DFT results

Compound & Space group & System & Theory & Remark & Electron work function [eV] \\
\hline
TaN & P6̄m2 & unsupported nanowire of diameter 1.34 nm with its axis along [0001], made, 38-atom Ta₁₉N₁₉ repeat unit & PBEsol on rescaled r2SCAN geometries & this method missed its lab check on elements' work functions & 4.84 \\